First-principles data

Calculations on SiGe7 (space group P-4m2) (-3% uniaxial strain along [110]) with DFT-HSE06 yield a ⟨ε$_{⊥}$⟩ of 0.834 %.
With DFT-r2SCAN, we obtain for WGe2 (space group I4/mmm) (+0.5% uniaxial strain along [110]) a ⟨ε$_{⊥}$⟩ of -0.070 %.
Calculations on LiNbO3-type TiMgO$_{3}$ (-1% uniaxial strain along [11-20]) with DFT-r2SCAN yield a ⟨ε$_{⊥}$⟩ of 0.294 %.
With DFT-r2SCAN, we obtain for CoV$_{3}$Hf$_{2}$ (space group R$\bar{3}$m) (-1% uniaxial strain along [11-20]) a ⟨ε$_{⊥}$⟩ of 0.339 %.
Calculations on AlCu$_{2}$Ba (space group R$\bar{3}$m) (+2.25% uniaxial strain along [0001]) with DFT-r2SCAN yield a ⟨ε$_{⊥}$⟩ of -0.255 %.
Calculations on AlAgCo$_{2}$ (space group P3m1) (+2% uniaxial strain along [1-100]) with DFT-r2SCAN yield a ⟨ε$_{⊥}$⟩ of -0.618 %.
Calculations on BaTiF6 (space group R-3m) (+1.2% uniaxial strain along [11-20]) with DFT-r2SCAN yield a ⟨ε$_{⊥}$⟩ of -0.301 %.
With DFT-r2SCAN, we obtain for SrHgSn (space group P63mc) (-1% uniaxial strain along [0001]) a ⟨ε$_{⊥}$⟩ of 0.221 %.
Calculations on SnZrS$_{2}$Te$_{2}$ (space group P3m1) (+1.5% uniaxial strain along [11-20]) with rVV10 yield a ⟨ε$_{⊥}$⟩ of -0.584 %.
Calculations on 3R-MoS2 (space group R3m) (+2% uniaxial strain along [0001]) with r2SCAN+D3(BJ) yield a ⟨ε$_{⊥}$⟩ of -0.078 %.
Calculations on 4H-ZnS (+0.8% uniaxial strain along [0001]) with DFT-r2SCAN yield a ⟨ε$_{⊥}$⟩ of -0.205 %.
Calculations on FeCuBaYO$_{5}$ (space group P4mm) (+2% uniaxial strain along [001]) with DFT-r2SCAN (remark: not the ground state) yield a ⟨ε$_{⊥}$⟩ of -0.313 %.
Calculations on CsScS2 (space group P63/mmc) (-1.5% uniaxial strain along [1-100]) with DFT-HSE06 yield a ⟨ε$_{⊥}$⟩ of 0.348 %.
With DFT-r2SCAN, we obtain for zeta′-SnAu$_{5}$ (+1.5% uniaxial strain along [0001]) a ⟨ε$_{⊥}$⟩ of -0.534 %.
Calculations on AlAs (space group P4$_{2}$/mnm) (-1.2% uniaxial strain along [110]) with DFT-r2SCAN yield a ⟨ε$_{⊥}$⟩ of 0.346 %.
With DFT-r2SCAN, we obtain for TiCoSi (space group P-62m) (+1.2% uniaxial strain along [11-20]) a ⟨ε$_{⊥}$⟩ of -0.319 %.
Calculations on BeSrSbH (space group P3m1) (-3% uniaxial strain along [0001]) with DFT-HSE06 yield a ⟨ε$_{⊥}$⟩ of 0.487 %.
Calculations on AcCsSeTe (space group R3m) (-0.8% uniaxial strain along [0001]) with DFT-HSE06 yield a ⟨ε$_{⊥}$⟩ of 0.201 %.
Calculations on AgHg2InS4 (space group I-42m) (+1% uniaxial strain along [001]) with DFT-r2SCAN yield a ⟨ε$_{⊥}$⟩ of -0.436 %.
Calculations on ZnMgO$_{2}$ (space group P4/mmm) (+1.5% uniaxial strain along [110]) with DFT-r2SCAN yield a ⟨ε$_{⊥}$⟩ of -0.444 %.
Calculations on SnSb$_{2}$Te$_{4}$ (space group R$\bar{3}$m) (-1.5% uniaxial strain along [1-100]) with r2SCAN+rVV10 yield a ⟨ε$_{⊥}$⟩ of 0.523 %.
With DFT-r2SCAN, we obtain for CsY2TlSe4 (space group P-6m2) (-1% uniaxial strain along [0001]) a ⟨ε$_{⊥}$⟩ of 0.260 %.
With r2SCAN+D3(BJ), we obtain for kawazulite (Bi$_{2}$Te$_{2}$Se) (+3% uniaxial strain along [1-100]) a ⟨ε$_{⊥}$⟩ of -0.980 %.
With DFT-HSE06, we obtain for IrSr$_{2}$H$_{5}$ (space group I4mm) (+3.6% uniaxial strain along [001]) a ⟨ε$_{⊥}$⟩ of -0.668 %.
Calculations on Ti$_{5}$NbC$_{6}$ (space group P$\bar{3}$m1) (+1.5% uniaxial strain along [0001]) with DFT-r2SCAN yield a ⟨ε$_{⊥}$⟩ of -0.289 %.
Calculations on HfO2 (space group P42/nmc) (-1% uniaxial strain along [110]) with DFT-r2SCAN yield a ⟨ε$_{⊥}$⟩ of 0.220 %.
With DFT-r2SCAN, we obtain for delta′-NbN (space group P6$_{3}$/mmc) (-1.5% uniaxial strain along [1-100]) a ⟨ε$_{⊥}$⟩ of 0.375 %.
Calculations on Ga$_{2}$ZnMgBa (space group I$\bar{4}$m2) (+2% uniaxial strain along [110]) with DFT-r2SCAN yield a ⟨ε$_{⊥}$⟩ of -0.501 %.
Calculations on Al$_{2}$In$_{2}$P$_{3}$As (space group P$\bar{4}$m2) (-1.5% uniaxial strain along [110]) with DFT-HSE06 yield a ⟨ε$_{⊥}$⟩ of 0.520 %.
Calculations on WZ InP (-0.75% uniaxial strain along [1-100]) with DFT-r2SCAN yield a ⟨ε$_{⊥}$⟩ of 0.196 %.
Calculations on Sn$_{2}$Mg$_{2}$Sr (space group I4/mmm) (-1.2% uniaxial strain along [110]) with DFT-r2SCAN yield a ⟨ε$_{⊥}$⟩ of 0.372 %.
With DFT-r2SCAN, we obtain for RuPd2NiGe2 (space group P-4m2) (+0.5% uniaxial strain along [001]) a ⟨ε$_{⊥}$⟩ of -0.227 %.